First-principles data

At the r²SCAN level, Ca3N2 (C2/m) shows a mass density of 2.67 g/cm³, an energy relative to competing phases of 59 meV atom⁻¹ and a cohesive energy per atom of 4.06 eV per atom. In experiments on Ca3N2 (Ia-3), the density is 2.63 g/cm³ (given as specific gravity).